As measured, GaSe (phase not stated) has an electron affinity of 3.35 eV.
Task: estimate the LDA result for a freestanding sheet of δ-gallium monoselenide (P63mc, #186) (1L nanosheet).
Answer: electron affinity 4.1 eV

Task: estimate the optB86b-vdW result for the (0001) surface of alpha-quartz GeO2 (P3221) (9.6 Å film).
Answer: electron affinity 5.2 eV

Task: estimate the revTPSS result for the (010) surface of M-YTaO4 (C2/c) (16.6 Å film).
Answer: electron affinity 3.4 eV

Task: estimate the r2SCAN+SOC result for the LaBC (100) surface (I4mm, #107) (d_slab = 8.0 Å).
Answer: electron affinity 1.3 eV

Task: estimate the PBE0@PBE result for the (110) surface of AlB2P3 (Cmc21) (10.3 Å film).
Answer: electron affinity 3.5 eV

Q: What does HSE06 give for the (001) face of NaAsF6 (sodium hexafluoroarsenate(V)) (Fm-3m, #225) (d_slab = 4.0 Å)?
A: The electron affinity is 3.4 eV.

Task: estimate the PBE result for the (100) surface of In5P2As2Sb (Imm2) (4.4 Å film).
Answer: electron affinity 3.6 eV

Q: What does rev-vdW-DF2 give for a sheet of Sn2SSe3 (Pm) (2 layers) (remark: doubtful)?
A: The electron affinity is 5.6 eV.

Q: What does PBEsol give for a sheet of Pb3I5Cl (remark: doubtful)?
A: The electron affinity is 3.9 eV.

Task: estimate the r2SCAN result for the Sr2TiSnO6 (100) surface (I4/m, #87) (d_slab = 8.4 Å).
Answer: electron affinity 3.5 eV

Q: What does optB86b-vdW give for a sheet of GeP (C2/m) (2 layers)?
A: The electron affinity is 4.3 eV.

Measurements on CuInSe2 (I-42d) find an electron affinity of 4.58 eV.
Q: What does PBE give for the (110) surface of chalcopyrite CuInSe2 (I-42d) (6.2 Å film)?
A: The electron affinity is 4.3 eV.

Q: What does r2SCAN+D3(BJ) give for a freestanding sheet of ordered GaSe0.5S0.5 (P3m1, #156) (2 monolayers) (remark: doubtful)?
A: The electron affinity is 3.6 eV.

Q: What does HSE06 give for the (100) face of ScTaO4 (scandium orthotantalate) (I-4m2, #119) (d_slab = 5.9 Å)?
A: The electron affinity is 3.7 eV.

Q: What does WC give for the (001) face of ZnSeO4 (zinc selenate) (P2/c, #13) (d_slab = 7.2 Å) (remark: doubtful: the cells may differ in a second way, such as a distortion that only some of them made, so their differences needn't come from the stated change)?
A: The electron affinity is 6.0 eV.

Q: What does r2SCAN+D3(BJ) give for a freestanding sheet of ordered In0.5Ga0.5Se0.5Te0.5 (remark: doubtful)?
A: The electron affinity is 4.2 eV.